DFT results

- In2Si2O7 [C2/m], neutral Si vacancy, 33-atom cell: r²SCAN+rVV10 total spin magnetic moment of the cell 4 μB, largest atomic spin magnetic moment 0.880 μB
- CdI2-type magnesium dibromide [P-3m1, no. 164], substitutional tellurium impurity at the bromine site (Te_Br), -0.5% biaxial strain in the (0001) plane, 1/18 doping: PBE+D3(BJ) total spin magnetic moment of the cell 0.998 μB, largest atomic spin magnetic moment 0.381 μB